Calculated properties

| crystal | case | theory | remark | energy relative to the monoclinic phase [meV per formula unit] |
|---|---|---|---|---|
| antipolar orthorhombic (Pbca) ZrO2 with Si on 12.5% of the cation sites, with the dopants clustered on neighbouring sites | Zr28Si4O64 cell at its equilibrium lattice parameters | PBEsol | not checked against measurements; the monoclinic phase is strongly distorted | 88.4 |